Q: What does HSE give for a Cu dopant on a Sn site (CuSn) in rutile tin dioxide [P42/mnm, #136] (charge 0, spin 3/2, about C2v symmetry, nucleus: Sn with 6 O at 2.02 to 2.22 Å, 3.92 Å from the atom with the most spin, mean of 2 alike) (remark: the ground state is unsure; the isotropic part lacks core polarization)?
A: The isotropic ¹¹⁹Sn hyperfine coupling constant A_iso is 41.5 MHz and the anisotropic ¹¹⁹Sn hyperfine coupling constant b (A∥ = a + 2b) is 1.59 MHz.